r²SCAN run on lanthanum copper antimonide La3Cu3Sb4 [I-43d], under biaxial strain of -0.75% in the (110) plane finished: strong optical absorption onset E_onset at 10 μm⁻¹ = 1.279 eV, R(589 nm) = 50.10 %, index of refraction n for 589 nm light = 4.341, extinction coefficient at 589 nm = 2.504, index of refraction n for 193 nm light = 1.203, extinction coefficient at 193 nm = 2.165
HSE06+D3 run on C3H7PO2 [P-1], at 3 GPa finished: average electron effective mass = 3.94 m_0